Task: estimate the HISS result for tetragonal Al3SrSi in I4mm.
Answer: theoretical band gap 0.00 eV

Q: What does HISS+SOC give for monoclinic NaHClBr in Cm (+1.5% biaxial strain in (100), no Poisson relaxation)?
A: The theoretical band gap is 6.10 eV.

Task: estimate the HISS result for orthorhombic PdNiHfMg in Cmm2.
Answer: theoretical band gap 0.00 eV

Q: What does r2SCAN+rVV10 give for tetragonal GeO (germanium monoxide) in P4/nmm?
A: The theoretical band gap is 2.12 eV.

Q: What does M06-2X give for cubic TiCa2GeO6 in Fm-3m?
A: The theoretical band gap is 8.14 eV.

Q: What does HSE give for cubic Zn2AuTi in Fm-3m?
A: The theoretical band gap is 0.00 eV.

Task: estimate the DD-RSH-CAM result for monoclinic PtPdSrBaH8 in Cm.
Answer: theoretical band gap 3.31 eV

Task: estimate the sX-LDA result for trigonal ordered TaSe0.75S1.25 in P3m1.
Answer: theoretical band gap 0.00 eV

Task: estimate the HSE result for triclinic Cd5MgS4Te2 in P1.
Answer: theoretical band gap 1.61 eV

Task: estimate the HSE result for orthorhombic HfLa2N in Immm.
Answer: theoretical band gap 0.00 eV

Task: estimate the HSE result for trigonal IrPbRbH6 in P3m1.
Answer: theoretical band gap 2.83 eV

Q: What does DSH give for orthorhombic ordered Mg0.75Zn0.25O in Imm2 (12 GPa)?
A: The theoretical band gap is 6.35 eV.

Task: estimate the PBEsol+D3 result for SrMgO2 in P4/nmm.
Answer: theoretical band gap 3.17 eV

Q: What does HSE give for hexagonal Al3CoPt2Ti3 in P-62m?
A: The theoretical band gap is 0.00 eV.

Q: What does HSE give for tetragonal ordered Si0.875Ge0.125 in I-42m?
A: The theoretical band gap is 1.07 eV.

Q: What does HSE give for Ga3AlP2Sb2 in Amm2?
A: The theoretical band gap is 0.91 eV.

Q: What does r²SCAN give for monoclinic ZrInLiSe3 in P21/m?
A: The theoretical band gap is 0.57 eV.

Q: What does r²SCAN give for tetragonal Ag2CuCoSr4N2 in I4/mmm?
A: The theoretical band gap is 0.00 eV.

Q: What does HSE give for monoclinic In2SbGaAlAs5 in Cm (+3% [001] uniaxial strain)?
A: The theoretical band gap is 0.60 eV.

Experimentally, unstrained AgAlSe2 (chalcopyrite, I-42d) has a band gap of 2.55 eV.
Task: estimate the evGW0@r2SCAN result for trigonal AgAlSe2 (silver aluminium selenide) in P3m1 (+1.5% [1-100] uniaxial strain, lateral dimensions fixed).
Answer: theoretical band gap 2.03 eV

Task: estimate the optB88-vdW result for tetragonal RhTa2Si2 in P4/mbm.
Answer: theoretical band gap 0.00 eV

Q: What does HSE give for orthorhombic AlPt4Ti in Cmmm (cell parameters taken from TiCu4Al)?
A: The theoretical band gap is 0.00 eV.

Task: estimate the HSE result for trigonal GaMnInF6 in P312 (+3% biaxial strain in (0001), no Poisson relaxation) (remark: doubtful: two programs disagree under PBEsol).
Answer: theoretical band gap 4.69 eV

Q: What does HSE give for cubic AuYCa2O6 in Fm-3m?
A: The theoretical band gap is 3.77 eV.